First-principles data

crystal & symmetry & system & method & remark & result \\
\hline
Nb1 O6 Ta2 & No. 136 & Sc on the Nb site, substituted fraction x = 1/4 & DFT-r2SCAN & - & density of states within about 0.4 eV of the Fermi level 0.314 states/eV per atom \\
Ag7 Au1 Cu1 & No. 8 & - & EAM (force field) & - & bulk modulus 111 GPa \\
Hf2Zr3Se7Te3 & Cm & sheet, 1 layer & rVV10 & - & work function 5.08 eV \\
Al1 Cu1 N1 Sr1 & No. 129 & - & SevenNet-0 (machine-learned potential) & doubtful: it relaxed to a cell whose proportions differ from the given one's by over 8% & volume 17.6 Å³/atom \\
Al2 Mg1 Te4 & No. 5 & - & DFT-PBEsol & - & hole mass (harmonic mean over directions) 0.374 m_e \\
Ga2 In4 Sr3 & No. 12 & (010)-oriented surface, 7.3 Å thick layer & DFT-PBEsol & - & density of states within about 0.2 eV of the Fermi level 0.705 states/eV per atom \\
B4 C4 Li1 Na3 & No. 187 & - & DFT-HSE06 & - & hole mass (harmonic mean over directions) 0.327 m_e; shear modulus (Hill average) 113.5 GPa; Young's modulus (Hill average) 271.1 GPa; elastic constant C11 544.7 GPa; elastic constant C12 81.26 GPa; elastic constant C13 0.36 GPa \\
Au1 In1 Te2 & No. 4 & (100)-oriented surface, 20.5 Å thick layer & optB88-vdW & - & electron affinity 4.84 eV \\
Ge4 Mg7 Pb1 & No. 12 & two dopants in close proximity & DFT-r2SCAN & - & density of states within about 0.4 eV of the Fermi level 0.265 states/eV per atom \\
Cu2 Rb2 S4 Zr1 & No. 12 & (010)-oriented surface, 7.6 Å thick layer & DFT-r2SCAN & - & electron affinity 2.42 eV \\
In2 Sb1 Se1 & No. 123 & (110)-oriented surface, 8.9 Å thick layer & BEEF-vdW & doubtful & density of states within about 0.2 eV of the Fermi level 0.263 states/eV per atom \\
La3Al3Si & Imm2 & (010) surface, 4.4 Å film & DFT-PBEsol & - & work function 3.18 eV \\